According to r2SCAN+U+rVV10, FeWCl6 (space group Cm) has a calculated minimum direct band gap of 1.27 eV.
At the DFT-HSE06 level, ferroelectric tin hypothiodiphosphate shows a calculated minimum direct band gap of 2.90 eV.
According to r2SCAN+U, OsFe2Mn2F15 (space group C2/c) has a calculated minimum direct band gap of 0.81 eV.
At the DFT-HSE06 level, HgAs2S4 (space group P1) shows a calculated minimum direct band gap of 2.64 eV and a calculated energy gap including spin-orbit interaction of 2.46 eV.